Q: What does rev-vdW-DF2 give for dissociation of adsorbed cyclo[CCCH2CH2CCCH2CH] into cyclo[CCCH2CH2CCCHCH]* and H* on Ru(0001) (remark: this method missed its lab check)?
A: The ETS − EIS, with the adsorbed reactant as initial state is 0.69 eV.

Task: estimate the r2SCAN+rVV10//rev-vdW-DF2 result for the reaction Mo(cyclo[C(CHCH3)CHCHCHCHCH])(PhEt)* → Mo(PhEt)* + cyclo[C(CHCH3)CHCHCHCHCH]* on Mo(110) (PhEt: ethylbenzene) (remark: the same calculation in rev-vdW-DF2 missed its lab check; the barrier may be far too high, as the path may not begin at the reactant's lowest pose).
Answer: ETS − EIS, with the adsorbed reactant as initial state 0.85 eV